Simulation summary

We ran optB86b-vdW on r²SCAN geometries on the point defect Pd$_{N}$ in tantalum mononitride (P$\bar{6}$m2) (rich limits from the elemental reference phases or the onset of spontaneous vacancy formation, neglecting secondary compound phases) (remark: not checked against measurements) and found that its solution energy (Ta-rich, Pd from bulk Pd) is 7.30 eV and its solution energy (N-rich, Pd from bulk Pd) is 9.97 eV.

We ran r²SCAN+rVV10 on r²SCAN geometries on a single Ni impurity atom in a bond-switched amorphous SiO$_{2}$ network at ordinary density (q = -1, E$_{F}$ = E$_{g}$/2 above the VBM, average of the lowest-energy sites of all cells) (remark: not checked against measurements; the glass is a bond-switching model) and found that its solution energy (against bulk Ni) is 4.74 eV and its solution energy (against a free Ni atom) is -0.11 eV.

When an extra Al atom in amorphous Hf2Si2O5N2 (charge +1, Fermi level at mid-gap, mean over cells' lowest sites) is calculated with DD-PBE0 on r²SCAN geometries (remark: not checked against measurements; a learned potential made the glass; charge or spin leaves the guest in some cells), the solution energy (against a free Al atom) is -4.72 eV.

When interstitial F in WC (P-6m2) (most stable site, F next to 3 W and 6 C, F taken from HF with release of H2) is calculated with RPBE on rescaled r²SCAN geometries (remark: not checked against measurements), the solution energy (without zero-point energy) is 5.74 eV and the solution energy (with zero-point energy from r2SCAN) is 5.76 eV.